SiC in Cmmm, +1.6% biaxial strain in the (001) plane / r2SCAN+D3(BJ) / longest distance from C to its first shell of neighbours 1.374 Å / strain normal to the (001) plane -0.398 %